Computed values

At the PBE level, the (11-20) surface of Al2B3As5 (space group R3m) (7.2 Å film) (remark: doubtful: it includes the strain energy of another functional's geometry) shows a surface energy of 0.58 J/m². At the r2SCAN level, the barium cerium oxide (001) surface (space group Pnma, #62) (film 12.4 angstroms in thickness) shows a surface energy of 0.93 J/m². At the PET-OMAD-S (machine-learned potential) level, the (11-20) surface of Ga2AsSb (space group P3m1) (4.2 Å film) shows a surface energy of 0.45 J/m². At the LDA level, the PbSn4Se5 (110) surface (space group I4/mmm, #139) (film 12.0 angstroms in thickness) shows a surface energy of 0.23 J/m². At the PBE level, the NbW (010) surface (space group Cmme, #67) (film 9.1 angstroms in thickness) shows a surface energy of 2.68 J/m². According to PBEsol, the ordered Sn0.5Ge0.25Si0.25 (010) surface (space group Cm, #8) (film 11.0 angstroms in thickness) has a surface energy of 0.59 J/m². At the PET-OMat-S+D3(BJ) (machine-learned potential) level, the (001) surface of Na3PS4 (space group I-43m) (13.8 Å film) shows a surface energy of 0.48 J/m². According to BLYP, the ordered Hf0.5Zr0.5O2 (010) surface (space group Pc, #7) (film 5.0 angstroms in thickness) (remark: doubtful: it includes the strain energy of another functional's geometry) has a surface energy of 1.46 J/m². According to PW91, the (11-20) surface of Pb3SSeTe (space group P3m1) (8.7 Å film) (remark: doubtful: it includes the strain energy of another functional's geometry) has a surface energy of 0.25 J/m². According to revPBE, the TiRuO4 (010) surface (space group Cmmm, #65) (film 13.3 angstroms in thickness) (remark: doubtful: it includes the strain energy of another functional's geometry) has a surface energy of 0.39 J/m². At the SevenNet-0 (machine-learned potential) level, the (010) surface of Hg2Zn3SeTe4 (space group Imm2) (8.7 Å film) shows a surface energy of 0.14 J/m². At the PBEsol level, the ordered Sr0.5Ca0.5Cd2Sb2 (010) surface (space group C2/m, #12) (film 9.4 angstroms in thickness) shows a surface energy of 0.53 J/m². According to PET-OMat-S+D3(BJ) (machine-learned potential), the ordered InAs0.75Sb0.25 (11-20) surface (space group P3m1, #156) (film 6.7 angstroms in thickness) has a surface energy of 0.57 J/m². At the PBEsol level, the (111) surface of fluorite-type CoSi2 (space group Fm-3m) (9.2 Å film) (remark: doubtful: it includes the strain energy of another functional's geometry) shows a surface energy of 1.77 J/m². At the PBE level, the (11-20) surface of Ti4C3N (space group R-3m) (4.5 Å film) (remark: doubtful: it includes the strain energy of another functional's geometry) shows a surface energy of 3.61 J/m². At the PBEsol level, the (010) surface of NiAsP (space group Pca21) (16.7 Å film) shows a surface energy of 0.98 J/m².